Simulation summary

According to PBE0-D3(BJ)//ωB97X-D3(BJ), gaseous GeEt3 (name: triethylgermanium) (remark: not checked against measurements) has an ionization energy without geometry relaxation of 6.99 eV, an IP_ad of 6.02 eV, a vertical electron affinity of 0.50 eV, an EA (adiabatic) of 1.19 eV and an anion vertical electron detachment energy (VEDE) of 1.69 eV. At the PBE0-D3(BJ)//ωB97X-D3(BJ) level, gaseous SiH(NHtBu) (name: (tert-butylamido)hydridosilicon) (remark: not checked against measurements) shows an ionization energy without geometry relaxation of 8.19 eV and an IP_ad of 7.77 eV. At the B2GP-PLYP-D3(BJ)//ωB97X-D3(BJ) level, gaseous GaCl (name: gallium monochloride) shows an ionization energy without geometry relaxation of 9.93 eV. According to B2GP-PLYP-D3(BJ)//ωB97X-D3(BJ), gaseous NiCl2(C2H4) (name: dichloro(ethylene)nickel) (remark: not checked against measurements; an electronic state is unsure) has an ionization energy without geometry relaxation of 10.60 eV. According to r2SCAN-D4//ωB97X-D3(BJ), gaseous Hf(NEt2) (name: (diethylamido)hafnium) (remark: not checked against measurements) has an ionization energy without geometry relaxation of 5.85 eV and an IP_ad of 5.70 eV. According to PBE0-D3(BJ)//ωB97X-D3(BJ), gaseous CH2=NH (name: methanimine) has an ionization energy without geometry relaxation of 10.55 eV and an IP_ad of 9.70 eV. According to PBE0-D3(BJ)//ωB97X-D3(BJ), gaseous ZrEt (name: ethylzirconium) (remark: not checked against measurements; a ground state's spin is unsure) has an ionization energy without geometry relaxation of 5.96 eV, an adiabatic ionisation energy to the rearranged cation of 5.66 eV, a vertical electron affinity of 0.62 eV and an EA (adiabatic) of 0.68 eV. At the r2SCAN-D4//ωB97X-D3(BJ) level, gaseous Ta(OMe)2 (name: dimethoxotantalum) (remark: not checked against measurements; a ground state's spin is unsure) shows an ionization energy without geometry relaxation of 6.66 eV, an IP_ad of 6.44 eV, a vertical electron affinity of 0.13 eV, an EA (adiabatic) of 0.21 eV and an anion vertical electron detachment energy (VEDE) of 0.26 eV. According to r2SCAN-D4//ωB97X-D3(BJ), gaseous TaCl4Br (name: bromotetrachlorotantalum) (remark: not checked against measurements) has an ionization energy without geometry relaxation of 10.30 eV, an IP_ad of 9.66 eV, a vertical electron affinity of 2.14 eV, an EA (adiabatic) of 2.38 eV and an anion vertical electron detachment energy (VEDE) of 2.59 eV. According to CCSD(T)//ωB97X-D3(BJ), gaseous Mn(OH)2 (name: dihydroxomanganese) (remark: not checked against measurements; spin-contaminated) has an ionization energy without geometry relaxation of 10.12 eV, a vertical electron affinity of 0.57 eV, an EA (adiabatic) of 0.69 eV and an anion vertical electron detachment energy (VEDE) of 0.82 eV. According to r2SCAN-D4//ωB97X-D3(BJ), gaseous Mo(C4H6)(CO)2 (name: (butadiene)dicarbonylmolybdenum) (remark: not checked against measurements) has an ionization energy without geometry relaxation of 7.36 eV, a vertical electron affinity of 1.22 eV, an EA (adiabatic) of 1.52 eV and an anion vertical electron detachment energy (VEDE) of 1.84 eV. According to r2SCAN-D4//ωB97X-D3(BJ), gaseous GaMe2(NMe2) (name: (dimethylamido)dimethylgallium) (remark: this method's mean absolute error is over its lab check's limit) has an ionization energy without geometry relaxation of 7.69 eV.